Simulation summary

compound, space group, system, functional, result
NiWO4, C2/m, at 300 K, r²SCAN+U, lattice thermal conductivity along the a axis 6.2 W/m-K; κ_L along b 5.2 W/m-K; κ_lat (c axis) 5.7 W/m-K
Sr3Bi2Se6, R-3m, at 300 K, r²SCAN+rVV10, "lattice thermal conductivity κ_L 1.9 W/m-K; lattice thermal conductivity κ_l in the absence of isotopic disorder 1.9 W/m-K; κ_L at 100 nm grain size 1.5 W/m-K; thermal diffusivity α (lattice only) 1.4 mm²/s; C_V 1.35 MJ/(m³ K); anharmonic linewidth/frequency (heat-capacity-weighted, %) 2.2"
IrP3O9, "P-1, No. 2", at T = 300 K, r2SCAN, "lattice thermal conductivity κ_L 6.1 W/m-K; lattice thermal conductivity κ_l in the absence of isotopic disorder 6.1 W/m-K; κ_L at 100 nm grain size 3.8 W/m-K; thermal diffusivity α (lattice only) 3.3 mm²/s; C_V 1.82 MJ/(m³ K); anharmonic linewidth/frequency (heat-capacity-weighted, %) 1.4"
InCrF6, "R-3, No. 148", at T = 600 K, r²SCAN+U, "lattice thermal conductivity κ_L 3.1 W/m-K; lattice thermal conductivity κ_l in the absence of isotopic disorder 3.2 W/m-K; κ_L at 100 nm grain size 2.6 W/m-K; thermal diffusivity α (lattice only) 1.0 mm²/s; C_V 3.00 MJ/(m³ K); anharmonic linewidth/frequency (heat-capacity-weighted, %) 6.1"
Sr2YCu2AlO7, Ima2, at 600 K, r2SCAN, "lattice thermal conductivity κ_L 1.8 W/m-K; lattice thermal conductivity κ_l in the absence of isotopic disorder 1.8 W/m-K; κ_L at 100 nm grain size 1.7 W/m-K; thermal diffusivity α (lattice only) 0.60 mm²/s; C_V 3.05 MJ/(m³ K); anharmonic linewidth/frequency (heat-capacity-weighted, %) 7.3"
SrDy2O4, "Pnma, No. 62", at T = 600 K, r2SCAN, lattice thermal conductivity along the a axis 1.7 W/m-K; κ_L along b 3.6 W/m-K; κ_lat (c axis) 1.7 W/m-K
AgCr(PO4)2, "P-1, No. 2", at T = 600 K, r²SCAN+U, lattice thermal conductivity along the a axis 2.6 W/m-K; κ_L along b 3.5 W/m-K; κ_lat (c axis) 2.4 W/m-K
Ba2Pd(PO4)2, "C2/m, No. 12", at T = 300 K, r2SCAN, "lattice thermal conductivity κ_L 3.7 W/m-K; lattice thermal conductivity κ_l in the absence of isotopic disorder 3.8 W/m-K; κ_L at 100 nm grain size 2.6 W/m-K; thermal diffusivity α (lattice only) 2.1 mm²/s; C_V 1.78 MJ/(m³ K); anharmonic linewidth/frequency (heat-capacity-weighted, %) 2.1"
Zn3BeO4, "Pmn21, No. 31", at T = 600 K, r2SCAN, lattice thermal conductivity along the a axis 7.9 W/m-K; κ_L along b 7.3 W/m-K; κ_lat (c axis) 9.2 W/m-K
BaGeTeO6, "P-31c, No. 163", at T = 600 K, r2SCAN, lattice thermal conductivity along the a axis 4.9 W/m-K; κ_L along b 4.9 W/m-K; κ_lat (c axis) 2.3 W/m-K
NaUO3, Pnma, at 300 K, r²SCAN+U, "lattice thermal conductivity κ_L 3.8 W/m-K; lattice thermal conductivity κ_l in the absence of isotopic disorder 3.8 W/m-K; κ_L at 100 nm grain size 3.1 W/m-K; thermal diffusivity α (lattice only) 1.5 mm²/s; C_V 2.50 MJ/(m³ K); anharmonic linewidth/frequency (heat-capacity-weighted, %) 3.7"
K2SiAs2, "Ibam, No. 72", at T = 300 K, r²SCAN+rVV10, "lattice thermal conductivity κ_L 1.8 W/m-K; lattice thermal conductivity κ_l in the absence of isotopic disorder 1.8 W/m-K; κ_L at 100 nm grain size 1.4 W/m-K; thermal diffusivity α (lattice only) 1.3 mm²/s; C_V 1.33 MJ/(m³ K); anharmonic linewidth/frequency (heat-capacity-weighted, %) 2.4"
Ca2MgSbAs, "Cmc21, No. 36", at T = 300 K, r²SCAN+rVV10, lattice thermal conductivity along the a axis 4.0 W/m-K; κ_L along b 2.4 W/m-K; κ_lat (c axis) 2.8 W/m-K
KNb3O8, "Cmcm, No. 63", at T = 300 K, r2SCAN, lattice thermal conductivity along the a axis 5.2 W/m-K; κ_L along b 1.1 W/m-K; κ_lat (c axis) 2.1 W/m-K
HfOS, "P213, No. 198", at T = 600 K, r2SCAN, "lattice thermal conductivity κ_L 4.3 W/m-K; lattice thermal conductivity κ_l in the absence of isotopic disorder 4.3 W/m-K; κ_L at 100 nm grain size 3.2 W/m-K; thermal diffusivity α (lattice only) 1.7 mm²/s; C_V 2.57 MJ/(m³ K); anharmonic linewidth/frequency (heat-capacity-weighted, %) 1.8"
ordered MgTe0.5S0.5, "R3m, No. 160", at T = 600 K, r²SCAN+rVV10, lattice thermal conductivity along the a axis 5.6 W/m-K; κ_L along b 5.6 W/m-K; κ_lat (c axis) 3.6 W/m-K